Simulation summary

Crystal, Symmetry, System, Method, Remark, Result
Mn₂Fe₂PdCo, P2/m, -, vdW-DF-cx, -, D(E) averaged from about 0.2 eV below to about 0.2 eV above EF 1.151 states/eV per atom; spin polarisation in the vicinity of the Fermi level -16.00 %; largest atomic spin magnetic moment 3.154 μ_B
V2WSi6, C222, -, WC, -, D(E) averaged from about 0.2 eV below to about 0.2 eV above EF 0.480 states/eV per atom
β-MgAgSb, P4/nmm, +0.75% biaxial strain in the (100) plane, optB88-vdW, -, D(E) averaged from about 0.2 eV below to about 0.2 eV above EF 0.150 states/eV per atom; strain energy 0.662 meV atom⁻¹; mean in-plane stress (negative in compression) 0.641 GPa
CoRu₃, C2/m, -, PBEsol, -, D(E) averaged from about 0.2 eV below to about 0.2 eV above EF 1.137 states/eV per atom; average vF 4.444 10⁵ m/s
CoPdNi₄, F4̄3m, -, vdW-DF-cx, -, D(E) averaged from about 0.2 eV below to about 0.2 eV above EF 1.642 states/eV per atom; spin polarisation in the vicinity of the Fermi level -71.44 %; largest atomic spin magnetic moment 1.966 μ_B
Ba₂MnO₂Cl₂, I4/mmm, -, PBEsol+SOC, not the ground state, D(E) averaged from about 0.2 eV below to about 0.2 eV above EF 0.280 states/eV per atom; largest atomic spin magnetic moment 4.171 μ_B; largest orbital moment magnitude on any atom 0.007 μ_B
ordered Ta₀.₅Nb₀.₅Au, P4/mmm, -, MS0, doubtful, D(E) averaged from about 0.2 eV below to about 0.2 eV above EF 0.628 states/eV per atom; average vF 5.054 10⁵ m/s
MgHfPtZn, F-43m, -, BEEF-vdW, -, D(E) averaged from about 0.2 eV below to about 0.2 eV above EF 0.485 states/eV per atom; average vF 4.410 10⁵ m/s; GH 44.55 GPa; Hill Young's modulus EH 118.7 GPa; single-crystal elastic constant C11 147.6 GPa; single-crystal elastic constant C12 103.5 GPa
D022 VNi₃, -, -, r2SCAN+SOC, -, D(E) averaged from about 0.2 eV below to about 0.2 eV above EF 0.610 states/eV per atom
CdMn₂NAs, Cmcm, -, PBEsol, -, D(E) averaged from about 0.2 eV below to about 0.2 eV above EF 0.503 states/eV per atom; largest atomic spin magnetic moment 1.637 μ_B
CuIr3, Cmmm, +2.4% uniaxial strain along [100], LDA+SOC, -, D(E) averaged from about 0.2 eV below to about 0.2 eV above EF 1.402 states/eV per atom; average vF 2.801 10⁵ m/s
CdNbCu₄, F4̄3m, -, HSE06, -, D(E) averaged from about 0.2 eV below to about 0.2 eV above EF 0.595 states/eV per atom
dititanium nitride (Ti₂N), R3̄m, -, WC, -, D(E) averaged from about 0.2 eV below to about 0.2 eV above EF 0.824 states/eV per atom; average vF 2.967 10⁵ m/s
TiHfNi, Fmmm, -, r2SCAN, -, "D(E) averaged from about 0.2 eV below to about 0.2 eV above EF 1.035 states/eV per atom; direction-averaged Drude plasma frequency 2.576 eV; bulk resistivity × MFP, directional mean 16.50 10⁻¹⁶ Ω m²"
Rh₃Sn, Pm3̄m, -, TPSS, -, D(E) averaged from about 0.2 eV below to about 0.2 eV above EF 1.000 states/eV per atom; average vF 3.322 10⁵ m/s
Sc2AlSi2, P4/mbm, -, r2SCAN+rVV10, doubtful, D(E) averaged from about 0.2 eV below to about 0.2 eV above EF 0.298 states/eV per atom